Computed values

Compound	Symmetry	Case	Functional	E_vac − EF [eV]
Sc3GaC	Pm-3m, cubic	(1 1 1) surface, terminated by half a layer of C over Sc3Ga	r2SCAN meta-GGA	4.31